{"compound": "AlMeCl2 adsorbed on amorphous Al2O3 with 7.2 OH per nm²", "system": "undissociated, 0.90 molecules/nm²", "method": "r2SCAN+rVV10", "remark": "one small patch, and a learned potential made the glass; the surface is metastable, as it has a lower form", "shortest interfacial Al-O bond, adsorbate Al to substrate O [angstrom]": 1.82, "d_min(H···Cl) for O-H···Cl hydrogen bonds donated by the surface [angstrom]": 2.15, "largest change in Al-Cl bond length on adsorption [angstrom]": 0.100, "largest change in Al-C bond length on adsorption [angstrom]": 0.007, "largest change in C-H bond length on adsorption [angstrom]": 0.003}
{"compound": "AlMe3 adsorbed on α-cristobalite SiO2(101) with 4.9 OCH3 per nm²", "system": "undissociated, 0.61 molecules/nm²", "method": "r2SCAN+rVV10", "remark": "at best metastable, as a reacted form is lower in r2SCAN+rVV10", "shortest interfacial Al-O bond, adsorbate Al to substrate O [angstrom]": 2.01, "largest change in Al-C bond length on adsorption [angstrom]": 0.027}